Formula	Symmetry	System	Theory	Computed paramagnetic-phase band gap from dynamical mean-field theory [eV]	Maximum persistent local magnetic moment along one axis in the paramagnetic state (DMFT) [μ_B]	Largest DMFT instantaneous local moment m_inst along the spin quantisation axis [μ_B]
trigonal Nb4Fe7Sn	P-3m1	double counting: fixed, bands: r2scan, kelvin: 600	r2SCAN+DMFT at 600 K with a fixed double counting, paramagnetic	0.0	0.67	1.90